Q: What does ωB97X give for ordered Sr<sub>0.5</sub>Ca<sub>0.5</sub>Br<sub>2</sub> in Cmmm?
A: The calculated minimum direct band gap is 9.948 eV.